Calculations on B2NP [#115] (+2.4% (110) biaxial strain) with GGA-PBEsol yield a total energy per atom referenced to zero strain of 15.85 meV atom⁻¹ and a half-trace of the in-plane stress tensor (compression negative) of 12.07 GPa.
Calculations on LiRhF4 [Cmmm] (-1.2% uniaxial strain along [010]) with PET-MAD-S 1.6 (machine-learned potential) yield a total energy per atom referenced to zero strain of 0.237 meV atom⁻¹ and a uniaxial stress σ (positive in tension) of -0.602 GPa.
With GGA-PBEsol, we obtain for Al2BAs3 [#156] (under uniaxial strain of +1% in the [0001] direction) a total energy per atom referenced to zero strain of 1.040 meV atom⁻¹ and a uniaxial stress σ (positive in tension) of 1.711 GPa.
Calculations on rutile-type zirconium oxide (+3% (001) biaxial strain) with MS-PBEl yield a total energy per atom referenced to zero strain of 21.80 meV atom⁻¹ and a half-trace of the in-plane stress tensor (compression negative) of 8.783 GPa.
With GFN1-xTB (tight binding), we obtain for cubic aluminum arsenide (+1% (111) biaxial strain) a total energy per atom referenced to zero strain of 1.671 meV atom⁻¹ and a half-trace of the in-plane stress tensor (compression negative) of 1.232 GPa.
Calculations on CaVZnF6 [P312] (+1.2% biaxial strain in the (0001) plane) with MACE-MPA-0 (machine-learned potential) yield a total energy per atom referenced to zero strain of 1.113 meV atom⁻¹ and a half-trace of the in-plane stress tensor (compression negative) of 1.089 GPa.
With r²SCAN, we obtain for gallium antimonide-I (+1.5% (110) biaxial strain) a total energy per atom referenced to zero strain of 4.690 meV atom⁻¹ and a half-trace of the in-plane stress tensor (compression negative) of 1.702 GPa.
With r²SCAN, we obtain for K3GeSe3 [#12] ((010) in-plane biaxial strain of -3.6%, no out-of-plane cell relaxation) (remark: doubtful: two programs disagree under PBEsol) a total energy per atom referenced to zero strain of 15.10 meV atom⁻¹.
Calculations on α-Zn2V2O7 [C2/c] (+0.75% shear strain between [010] and [100]) with r²SCAN yield a total energy per atom referenced to zero strain of 0.057 meV atom⁻¹ and a shear component of the stress tensor of 0.189 GPa.
Calculations on AgCuSb [F-43m] (-4.5% biaxial strain in the (001) plane) with HSE06 (remark: doubtful) yield a total energy per atom referenced to zero strain of 17.00 meV atom⁻¹.
Calculations on AlP [P42/mnm] (+1.5% uniaxial strain along [001]) with PET-OMAD-S (machine-learned potential) yield a total energy per atom referenced to zero strain of 1.578 meV atom⁻¹ and a uniaxial stress σ (positive in tension) of 1.672 GPa.
Calculations on MgV2S6 [#12] (-1.5% (001) biaxial strain) with r²SCAN yield a total energy per atom referenced to zero strain of 2.132 meV atom⁻¹ and a half-trace of the in-plane stress tensor (compression negative) of -0.989 GPa.
With r²SCAN, we obtain for ordered Ga0.25Al0.75N [#215] (-0.75% (001) biaxial strain) a total energy per atom referenced to zero strain of 1.107 meV atom⁻¹ and a half-trace of the in-plane stress tensor (compression negative) of -2.271 GPa.
With r²SCAN, we obtain for ordered In0.25Ga0.75P0.75As0.25 [#38] (under uniaxial strain of +0.5% in the [001] direction) a total energy per atom referenced to zero strain of 0.152 meV atom⁻¹ and a uniaxial stress σ (positive in tension) of 0.440 GPa.
With rVV10, we obtain for Mg3BN3 [P63/mmc] (-1.5% biaxial strain in the (0001) plane) a total energy per atom referenced to zero strain of 3.913 meV atom⁻¹ and a half-trace of the in-plane stress tensor (compression negative) of -3.402 GPa.
Calculations on yttrium dialuminide [#191] (+2% (0001) biaxial strain) with LDA (remark: doubtful) yield a total energy per atom referenced to zero strain of 7.895 meV atom⁻¹.
With r2SCAN+D3(BJ), we obtain for β-vanadia [#11] (-1.2% (001) biaxial strain) a total energy per atom referenced to zero strain of 2.811 meV atom⁻¹ and a half-trace of the in-plane stress tensor (compression negative) of -3.372 GPa.
Calculations on Sn3InO [#221] (-2% (001) biaxial strain) with SevenNet-l3i5 (machine-learned potential) yield a total energy per atom referenced to zero strain of 2.234 meV atom⁻¹ and a half-trace of the in-plane stress tensor (compression negative) of -0.872 GPa.
With PET-MAD-S 1.6 (machine-learned potential), we obtain for Ag4Al3 [Immm] (+1% biaxial strain in the (001) plane) a total energy per atom referenced to zero strain of 1.068 meV atom⁻¹ and a half-trace of the in-plane stress tensor (compression negative) of 1.060 GPa.
Calculations on In2SnS [I-42d] (+1.5% biaxial strain in the (001) plane) with GGA-PBEsol yield a total energy per atom referenced to zero strain of 1.937 meV atom⁻¹ and a half-trace of the in-plane stress tensor (compression negative) of 0.675 GPa.
Calculations on MgCd4S5 [R3m] (-1.2% biaxial strain in the (11-20) plane) with GGA-PBEsol yield a total energy per atom referenced to zero strain of 1.923 meV atom⁻¹ and a half-trace of the in-plane stress tensor (compression negative) of -1.051 GPa.
Calculations on ordered SnGe1.5Si0.5N4 [#160] (uniaxial strain ∥ [0001]: +1.5%, transverse dimensions constant) with r²SCAN yield a total energy per atom referenced to zero strain of 3.293 meV atom⁻¹ and a uniaxial stress σ (positive in tension) of 6.310 GPa.
With r2SCAN+SOC, we obtain for ordered Rb0.5Li0.5Br [#71] (under uniaxial strain of -1.5% in the [100] direction) a total energy per atom referenced to zero strain of 0.533 meV atom⁻¹ and a uniaxial stress σ (positive in tension) of -0.362 GPa.
Calculations on hexagonal diamond Si [P63/mmc] (+1.5% biaxial strain in the (0001) plane, other dimensions held) with PET-OMat-S (machine-learned potential) yield a total energy per atom referenced to zero strain of 6.403 meV atom⁻¹ and a half-trace of the in-plane stress tensor (compression negative) of 3.112 GPa.